Simulation summary

RPBE//rev-vdW-DF2 predicts that the surface step SiCH3* + H* → CH4* + Si* over Si-terminated NbSi2(10-12) (remark: not checked against measurements) has a surface reaction energy ΔE, each adsorbate in its own cell of 0.36 eV.
r2SCAN+rVV10 predicts that the band of the Si-H stretch of SiH bonded to two Ge (one mode per cell) at the reacting site after the step Cl* + H* → HCl(g) (with both atoms from the first of two neighbouring top atoms that aren't dimerised (SiH-Cl and SiH-H); each site atom also has an outer H) on otherwise H-covered Ge(001)-2×1, with its top layer of Si (2.6 nm² cell) (remark: the product may have lower forms) has a ν̃_harm of 2165 cm^-1, an anharmonic vibrational frequency in the Morse approximation of 2084 cm^-1 and an ω$_{harm}$ (D in place of H) of 1558 cm^-1.
DFT-LDA predicts that Al-substituted polar orthorhombic ZrO$_{2}$ with Al on 6.25% of cation sites and 1.56% of the O sites vacant to compensate it ((001) film at -3% biaxial strain, one quasi-random Zr30Al2O63 cell, lowest unconstrained path found for polarization reversal in 32 formula units) (remark: not checked against measurements) has a ferroelectric switching energy barrier of 36.0 meV per formula unit.
LDA on r2SCAN+rVV10 geometries predicts that a vacuum-separated HfO$_{2}$ (001) slab containing 6 cation planes and constructed from the tetragonal structure (space group P42/nmc) (indexed on a 3.6 × 3.6 × 5.2 Å cell, 2×1 cell, bare) (remark: not checked against measurements; it may have no barrier to the lower form; only metastable) has an E$_{surf}$ (mean of both faces) of 1.75 J m⁻², a ΔE vs. bulk monoclinic (P21/c) of 577.6 meV per cation and an absolute vacuum-level difference between the two surfaces of 0.00 eV.
transition-state theory on rev-vdW-DF2//r2SCAN+rVV10 gives the reaction Hf(OtBu)4 → C16H35HfO4* + H* (by C-H scission; Hf(OtBu)4 = tetrakis(tert-butoxo)hafnium) at a full inhibitor layer of pyridine (bound by pyridine → C5H4N* + ½ H2; 4.7 per nm²) on pristine W(110) (1.48 nm² cell, gas at 10 Pa) (remark: not checked against measurements; the inhibitors move aside, over an unknown barrier; with estimated vibrations) an activation energy for reaction out of the adsorbed state from the Arrhenius equation at 250 °C of 2.90 eV, a decadic logarithm of the rate coefficient in s⁻¹ for reaction out of the adsorbed state at 250 °C of -18.2, a log k$_{b}$ (base 10, backward reaction, s⁻¹) at 250 °C of 10.1 and a log10 of the reactive sticking probability at 250 °C of -32.5.
HSE06 on r2SCAN geometries gives an O atom (bonded to 3 In; 1.53 Å from the defect) at interstitial H (charge -1; as a hydroxyl; nearest metals In at 2.5 Å, In at 2.6 Å, In at 2.6 Å, In at 2.7 Å and In at 3.0 Å) in In-Zn-O in the amorphous phase (In:Zn at. ratio 5:1) (remark: such values missed their lab check; a learned potential made the glass; it may ionize in a larger cell; metals trap two of the electrons, and in HSE06 such forms are almost never as stable as charge +1; includes a lasting rearrangement of the glass) a ¹⁷O quadrupole coupling C_Q (eQV_zz/h) of 3.34 MHz.
optB86b-vdW gives a parallel bilayer of ZrS2 on GaSe midway between AbbA BcA and AbbA CaB stacking (sites lettered from the bottom, anions in capitals, strained to a common lattice) (remark: not checked against measurements) an electrostatic potential of the top vacuum region relative to the bottom one of -68.7 mV.
LAK on r2SCAN geometries gives a Ga atom (bonded to 4 O; 3.21 Å from the defect) at an O vacancy holding one H (charge -1; as H on metal; the missing O was bonded to 1 Ga and 2 Zn; nearest metals Zn at 1.6 Å, Ga at 1.7 Å, Zn at 2.1 Å, Zn at 2.8 Å and Zn at 3.7 Å) in low-density amorphous InGaZnO$_{4}$ (5.24 g/cm³) (remark: such values missed their lab check; a learned potential made the glass; it may ionize in a larger cell; metals trap two of the electrons, and in HSE06 such forms are almost never as stable as charge +1) a ⁷¹Ga NMR quadrupolar coupling parameter C_Q of -10.9 MHz.
RPBE on rescaled r2SCAN geometries gives the bound F–vacancy pair, with the vacancy on the Au site, in AuAl$_{2}$ (Fm$\bar{3}$m) (remark: not checked against measurements) a log₁₀ c$_{v}$ for 50% F trapping at 100 °C (c$_{v}$ in vacancies per host atom) of -21.9, a log₁₀ c$_{v}$ for 50% F trapping at 400 °C (c$_{v}$ in vacancies per host atom) of -12.2 and a log₁₀ c$_{v}$ for 50% F trapping at 800 °C (c$_{v}$ in vacancies per host atom) of -7.7.
r2SCAN meta-GGA gives Mo vacancy migration in MoC (P$\bar{6}$m2) (self-diffusion) a relaxation volume in the lowest-energy state of -2.2 Å3 and a transition-state relaxation volume of 0.4 Å3.
r2SCAN+rVV10 predicts that wz-Al$_{0.67}$Sc$_{0.33}$N with a cation-site La concentration of 12.5% (stress-free, one quasi-random Al26Sc16La6N48 cell) has a mean Al charge state from Bader partitioning, positive for electron loss of 2.48 e, a mean Sc charge state from Bader partitioning, positive for electron loss of 1.88 e, a mean La charge state from Bader partitioning, positive for electron loss of 1.80 e and a mean N charge state from Bader partitioning, positive for electron loss of -2.19 e.
r2SCAN meta-GGA gives a substitutional Zr atom (ZrAg) in face-centered cubic Ag (remark: the same calculation in PBEsol missed its lab check) a triply degenerate eigenvalue of the elastic dipole tensor (> 0 for dilatation of the crystal) of 3.0 eV.
DFT-LDA predicts that Al-substituted polar orthorhombic HfO$_{2}$ with Al on 6.25% of cation sites and 1.56% of the O sites vacant to compensate it ((111) film at +1% biaxial strain, one quasi-random Hf30Al2O63 cell, uniform polarization reversal with oxygen crossing the cation planes, through Pbcm) (remark: not checked against measurements) has a ferroelectric switching energy barrier of 161.9 meV per formula unit, an energy of the polarization-reversed state with respect to the starting state, for a fixed dopant arrangement of 17.4 meV per formula unit and a spontaneous polarization P$_{s}$ (half the switched charge along c) of 72.0 μC/cm2.
one-shot HSE06 on r2SCAN+rVV10 orbitals and geometries predicts that a freestanding Hf$_{0.5}$Zr$_{0.5}$O$_{2}$ membrane with ($\bar{1}$11) faces and 5 cation layers, derived from the monoclinic P21/c polymorph (Hf and Zr in alternate planes, with 2 × (O replaced by 2 F) on each face per 44 Å² cell) (remark: not checked against measurements; the k-mesh can miss a band edge) has a bulk-referenced EA on the higher-vacuum-level side of the slab of 4.42 eV and an electron affinity measured from the bulk E$_{C}$ to the lower of the two surface vacuum levels of 3.56 eV.
ωB97M-V//ωB97X-D3(BJ) gives gaseous InH2(iPr) (name: dihydrido(isopropyl)indium) an E(cation, optimized) − E(cation, neutral geometry) of -1.03 eV and an anion relaxation energy (E$_{relaxed}$ − E$_{neutral}$ geometry) of -0.30 eV.
HSE06 ΔSCF on r2SCAN geometries gives a Ga-on-Mg substitution (GaMg) in rock-salt MgO (charge -1, atom: Ga with 6 O at 2.30 to 2.32 Å and 8 Mg at 2.96 to 2.97 Å, part of the defect) (remark: such values missed their lab check, which had only other elements) a Ga 2p core-level binding energy shift relative to substitutional Ga on the Mg site in charge state +1 of -2.81 eV.